Compound & Space group & Case & Theory & Remark & Result \\
\hline
amorphous In-Ga-Zn oxide (In:Ga:Zn = 3:2:1) & - & In atom (neighbours O at 2.07, 2.16, 2.18, 2.29, 2.30 and 2.33 Å; nearest metal In at 3.29 Å), defect-free, quenched sample 6 & r2SCAN ΔSCF & not checked against measurements; a learned potential made the glass & In 3d core-level binding energy shift relative to the In average in the defect-free film -0.08 eV \\
amorphous Ga-Zn mixed oxide with a molar Ga-to-Zn ratio of 2:1 & - & O atom (bonded to 2 Ga and 1 Zn; 3.06 Å from the defect) at interstitial H (charge -1; as H on metal; nearest metals Zn at 1.7 Å, Ga at 1.7 Å, Ga at 2.8 Å, Ga at 3.0 Å and Ga at 3.4 Å) & HSE06 on r2SCAN geometries & such values missed their lab check; a learned potential made the glass; usually not the lowest form at this charge & ¹⁷O quadrupole coupling constant (C_Q) 4.90 MHz \\
elemental phosphorus (P) & Cmce, #64 & (001)-oriented surface, black-phosphorus-type structure, axes a < c < b, 17.9 Å slab, relaxed in the 1×1 cell, cut between atomic planes 0.76 Å apart, for the P atom 2.09 Å below the outermost atom & r2SCAN+rVV10 & - & z − z_bulk (z along the outward surface normal) -0.17 Å; lateral displacement relative to the bulk-terminated position 0.41 Å; Bader charge 0.06 e; nearest-neighbour P-P distance 2.214 Å \\
first transition state in the aqueous cleavage of the Ge-F bond of Ge(OH)3-F by HF2⁻ & - & 3 further explicit waters, etchant at 1 mol/L, associative path; at this point: Ge-F forms and H transfer & ωB97M-V/SMD//B3LYP-D4 & - & Wiberg bond index (WBI) for the Ge-F bond to the departing group 0.58; intrinsic atomic orbital (IAO) charge on the Ge center 1.81 e; partial charge on the leaving fluorine from intrinsic atomic orbital analysis -0.60 e; bond order (Wiberg) of the nascent Ge–F bond 0.10 \\